DFT results

| compound | symmetry | case | theory | remark | result |
|---|---|---|---|---|---|
| Mo3Si | Pm-3n | Pd in solid solution, rich limits from the elemental reference phases or the onset of spontaneous vacancy formation, neglecting secondary compound phases | DFT-r2SCAN | this method missed its lab check; this route is in doubt | activation energy for Mo-vacancy-mediated diffusion at equilibrium under Mo-rich conditions, referenced to the most stable site 5.45 eV; equilibrium E_a for Mo-vacancy-assisted diffusion from the ground-state site, Si-rich 3.73 eV |
| Mo2C | Pbcn | Rh in solid solution, rich limits from the elemental reference phases or the onset of spontaneous vacancy formation, neglecting secondary compound phases | PBEsol on r²SCAN geometries | the same calculation in r2SCAN missed its lab check | activation energy for Mo-vacancy-mediated diffusion at equilibrium under Mo-rich conditions, referenced to the most stable site 5.39 eV; equilibrium E_a for Mo-vacancy-assisted diffusion from the ground-state site, C-rich 5.09 eV |
| MoC | P-6m2 | Ta in solid solution, rich limits from the elemental reference phases or the onset of spontaneous vacancy formation, neglecting secondary compound phases | PBEsol on r²SCAN geometries | the same calculation in r2SCAN missed its lab check | activation energy for Mo-vacancy-mediated diffusion at equilibrium under Mo-rich conditions, referenced to the most stable site 9.27 eV; equilibrium E_a for Mo-vacancy-assisted diffusion from the ground-state site, C-rich 8.82 eV |
| AlMo3 | Pm-3n | Pt in solid solution, rich limits from the elemental reference phases or the onset of spontaneous vacancy formation, neglecting secondary compound phases | PBEsol on r²SCAN geometries | the same calculation in r2SCAN missed its lab check; this route is in doubt | activation energy for Mo-vacancy-mediated diffusion at equilibrium under Mo-rich conditions, referenced to the most stable site 6.50 eV; equilibrium E_a for Mo-vacancy-assisted diffusion from the ground-state site, Al-rich 5.48 eV |
| MoP | P-6m2 | Fe in solid solution, rich limits from the elemental reference phases or the onset of spontaneous vacancy formation, neglecting secondary compound phases | PBEsol on r²SCAN geometries | the same calculation in r2SCAN missed its lab check | activation energy for Mo-vacancy-mediated diffusion at equilibrium under Mo-rich conditions, referenced to the most stable site 6.26 eV; equilibrium E_a for Mo-vacancy-assisted diffusion from the ground-state site, P-rich 4.74 eV |